Calculated properties

Compound	Symmetry	Functional	Result
C3H12GaP	P21/m	r²SCAN+rVV10	formation energy per atom -0.1 eV atom⁻¹
PdAu2Al6	Immm, #71	r²SCAN	nearest-neighbour bond length d(Pd–Al) 2.54 angstrom; nearest-neighbour bond length d(Au–Al) 2.60 angstrom